Computed values

Within r²SCAN+rVV10, a C atom (in C6H8N, which has no bond to the surface; bonded to 2 C and N) of reacted aniline (turned into C6H8N (with H from the slab, with no bond to the surface)) on GaN(0001), with OH on three in four of the top Ga atoms and H2O on the rest (coverage 0.95 per nm²) (remark: the slab has an unscreened polarization field; the surface is metastable, as it has a lower form; other products may be lower) is found to have a carbon–carbon bond length of 1.39 angstrom, a d_C-N of 1.44 angstrom and a Δz above the uppermost heavy atom of the adsorbate-free surface of 2.9 angstrom.